formula; space group; system; functional; conduction band minimum below the vacuum level [eV]
monoclinic In3Ga2P3Sb2; Cm; (010) slab, 4.2 Å thick; HISS; 3.41
orthorhombic Pb4CdS5; Immm; (100) slab, 8.2 Å thick; HSE12s; 3.09
rhombohedral CsLaSTe; R3m; (11-20) slab, 6.7 Å thick; optB88-vdW; 2.53
monoclinic Si3Ge2Sn; Cm; (010) slab, 4.0 Å layer with hydrogen surface passivation; PBEsol; 3.07
orthorhombic CsK2Cl3; Immm; (010) slab, 9.8 Å thick; PBEsol; 1.18
Cs2LiCrBr6; P-3m1; (11-20) surface, 11.2 Å film; HSE12s; 4.25
orthorhombic NbO2I; Pnma; atomically thin sheet, 2L; HSE06+D3(BJ); 4.54
monoclinic MgGa2GeO6; C2/c; (100) slab, 8.3 Å thick; PBEsol; 4.86